First-principles data

* Au9 Pd2 Pt1 (No. 123): r2SCAN meta-GGA principal EFG component Vzz at the Pt site 0.32 ×10²¹ V/m², (Vxx − Vyy)/Vzz at the Pt site 0.00
* CaAu2P4 (Fddd): r2SCAN meta-GGA principal EFG component Vzz at the Au site -76.3 ×10²¹ V/m², (Vxx − Vyy)/Vzz at the Au site 0.20
* Ga1 Sr2 (No. 12): r²SCAN+rVV10 principal EFG component Vzz at the Ga site 3.06 ×10²¹ V/m², (Vxx − Vyy)/Vzz at the Ga site 0.27, Ga NQCC (absolute value) 12.6 MHz, frequency of the uppermost Ga NQR line 6.40 MHz
* Pt1 Zn5 (No. 12): r2SCAN meta-GGA principal EFG component Vzz at the Pt site 2.17 ×10²¹ V/m², (Vxx − Vyy)/Vzz at the Pt site 0.62